First-principles data

optB86b-vdW gives AgC2N3 (silver dicyanamide) (Cmcm) a ρ of 3.43 g/cc and an energy relative to competing phases of 422 meV per atom.
r2SCAN+rVV10 gives InSb5 (Immm) a ρ of 7.01 g/cc, an atomisation energy per atom of 2.76 eV/atom and an electronic DOS g(EF) of 0.432 per eV per atom.
DFT (r2SCAN) gives BaCd (Pm-3m) a ρ of 5.45 g/cc, an energy relative to competing phases of -24 meV per atom, an atomisation energy per atom of 1.90 eV/atom and an electronic DOS g(EF) of 0.71 per eV per atom.
Boltzmann equation in PET-MAD, on a structure that the potential relaxed and DFT didn't predicts that K2MgNi2O6 (C2/m) (temperature: 300) has an average lattice thermal conductivity at 300 K from the Boltzmann transport equation with a machine-learned potential of 9.61 W/m-K, a κL along the highest-κL direction (BTE, MLIP, 300 K) of 13.10 W/m-K, a κL along the lowest-κ direction at 300 K (MLIP, BTE) of 4.33 W/m-K, an anisotropy factor κ_lat(max)/κ_lat(min) at T = 300 K from the BTE with MLIP force constants of 3.03, an isotropic average of κl at 300 K in the absence of isotopic disorder (MLFF-based Boltzmann transport calculation) of 9.96 W/m-K and a MLIP-predicted mean relative line width of the phonon modes at 300 K from the Peierls-Boltzmann equation of 1.2 %.
DFT (r2SCAN) gives IrBiAs (P2_1/c) a calculated minimum vertical gap between the valence and conduction bands of 0.39 eV.
hybrid DFT (HSE06) predicts that CaBe2Cl6 (Cm) has a calculated minimum vertical gap between the valence and conduction bands of 6.34 eV.
a learned potential, harmonic, on a structure that the potential relaxed and DFT didn't gives RbNa2B3O6 (C2/c) (element: Na) a minimum optical mode frequency at Γ from a machine-learning force field (MLFF, imaginary modes negative) of 43 cm^-1, a ML-potential frequency of the top Gamma-point phonon excluding the LO shift of 1571 cm^-1, a lowest phonon frequency at cell-doubling wavevectors from a machine-learning potential (negative if imaginary) of -35 cm^-1, a frequency of the most unstable phonon mode with a machine-learned interatomic potential (negative, or 0 if all modes are stable) of -35 cm^-1 and a highest phonon wavenumber calculated with a machine-learning force field of 1577 cm^-1.
rev-vdW-DF2 gives PbSnSeS (P4/nmm) a V/N of 26.9 Å³/atom.
DFT (r2SCAN) gives Au3Pb2Bi (P3m1) a ρ of 12.82 g/cc, an atomisation energy per atom of 3.08 eV/atom and an electronic DOS g(EF) of 0.37 per eV per atom.
r2SCAN, for one domain at 0 K gives Sr4Ga3Al3O12Te (P-43n) an absolute c-axis piezoelectric strain coefficient d33 of 0.0 pC/N.
r2SCAN+rVV10 gives CsCuICl2 (I4/mcm) a ρ of 4.32 g/cc, an energy relative to competing phases of 26 meV per atom, an atomisation energy per atom of 3.04 eV/atom and an electronic DOS g(EF) of 0.14 per eV per atom.
DFT (PBEsol) predicts that HoTiO3 (Pnma) (compare: elements) (remark: 4f moments left out) has a largest atomic magnetic moment calculated with the PBEsol functional of 0.61 Bohr magnetons.
DFT (r2SCAN) predicts that LiCaFeAs2 (Cmc2_1) has an energy relative to competing phases of 29 meV per atom.
hybrid DFT (HSE06) predicts that SbOCl (antimony oxychloride) (Pnma) has a calculated electronic band gap of 3.81 eV.
r2SCAN+rVV10, from the Fermi surface gives NaCu3S (P4/nmm) a mean plasma frequency of 3.04 eV.
phonons at Γ and the response to a field (r2SCAN+rVV10) predicts that Ge2TeSe (P63mc) (temperature: 600, bands: hse06, carriers: holes, doping: 19) has an εs (AMSET input) of 27.1 and an effective energy of the polar optical phonons of 23 meV.
DFT (r2SCAN) predicts that Tc2Ir7C (P-6m2) has a V/N of 13.3 Å³/atom.
DFT (r2SCAN) predicts that BaPdH2 (P4/mbm) has a ρ of 6.27 g/cc, an energy relative to competing phases of 12 meV per atom, an atomisation energy per atom of 3.29 eV/atom and an electronic DOS g(EF) of 0.05 per eV per atom.
hybrid DFT (HSE06) predicts that hexagonal lithium cadmium borate has a calculated electronic band gap of 3.88 eV.
hybrid DFT (HSE06) predicts that KAgTe2 (P4/mbm) has a calculated minimum vertical gap between the valence and conduction bands of 0.99 eV.
hybrid DFT (HSE06) gives KOH (potassium hydroxide) (P2_1/c) an optical dielectric constant of 2.25, a frequency of the softest optical mode at the Brillouin-zone center of 78 cm^-1 and a maximum zone-center phonon frequency with LO-TO splitting of 3729 cm^-1.
DFT (PBEsol) gives SrPdN (P4_2/mmc) a heat of formation of -0.58 eV/atom.
DFT (r2SCAN) predicts that PdPbSb (P213) has a ρ of 9.75 g/cc, an energy relative to competing phases of 60 meV per atom, an atomisation energy per atom of 3.39 eV/atom and an electronic DOS g(EF) of 0.50 per eV per atom.
DD-r2SCANH with spin-orbit coupling gives RbC2O2 (C2/m) a bandgap difference (lowest direct − fundamental, DD-r2SCANH) of 0.06 eV.